{"compound": "CdZn3O4(010) surface", "space_group": "Pmn2_1", "system": "terminated by CdZnO over O, from the bulk band edges", "method": "r2SCAN meta-GGA", "CBM depth below vacuum [eV]": 4.97}
{"compound": "Cs3In2Br9(10-10) surface", "space_group": "P6_3/mmc", "system": "terminated by half a plane of Cs over Br", "method": "r²SCAN+rVV10", "γ_surf [J/m2]": 0.16}
{"compound": "ilmenite-type ZnTiO3", "system": "Va_Zn, in the growth that favours it most", "method": "r²SCAN with HSE06 band edges", "remark": "further charges may be stable", "defect formation enthalpy with the Fermi energy at midgap [eV]": 1.31}
{"compound": "glaserite-type K3HoV2O8(01-12) surface", "system": "terminated by O over KO", "method": "r2SCAN meta-GGA", "γ_surf [J/m2]": 0.52}